Au_i in amorphous Ti38B25N37, largest interstitial voids as initial sites, relaxed, arithmetic mean over sites | r2SCAN (remark: this method missed its lab check; a learned potential made the glass; single hops understate the barrier to diffusion) | min Em (single hop) 1.24 eV | solution energy at the saddle point of the lowest-barrier hop, relative to bulk Au 3.22 eV
Nb_i in amorphous W39Si23N38, largest interstitial voids as initial sites, relaxed, arithmetic mean over sites | r2SCAN (remark: this method missed its lab check; a learned potential made the glass; the glass settled further at some sites; other atoms move most in some hops; single hops understate the barrier to diffusion) | min Em (single hop) 1.84 eV
Ti_i in amorphous Mo2C, largest interstitial voids as initial sites, relaxed, arithmetic mean over sites | r2SCAN (remark: this method missed its lab check; a learned potential made the glass; single hops understate the barrier to diffusion) | min Em (single hop) 1.96 eV | solution energy at the saddle point of the lowest-barrier hop, relative to bulk Ti 1.85 eV
Sb_i in amorphous W64B20N16, largest interstitial voids as initial sites, relaxed, arithmetic mean over sites | r2SCAN (remark: this method missed its lab check; a learned potential made the glass; the glass settled further at some sites; other atoms move most in some hops; single hops understate the barrier to diffusion) | min Em (single hop) 2.34 eV | solution energy at the saddle point of the lowest-barrier hop, relative to bulk Sb 4.77 eV